Calculated properties

MnP2O7 (P63/m) by r2SCAN+U → manganese electric field gradient (Vzz) -0.65 ×10²¹ V/m², manganese electric field gradient (EFG) asymmetry parameter 0.00, unsigned quadrupole coupling constant (QCC) of Mn 5.16 MHz, maximum manganese nuclear quadrupole resonance (NQR) frequency 1.55 MHz, phosphorus electric field gradient (Vzz) 4.82 ×10²¹ V/m², phosphorus electric field gradient (EFG) asymmetry parameter 0.00
Y2Ru5Ga9 (I4/mmm) by r²SCAN → yttrium electric field gradient (Vzz) 11.3 ×10²¹ V/m², yttrium electric field gradient (EFG) asymmetry parameter 0.92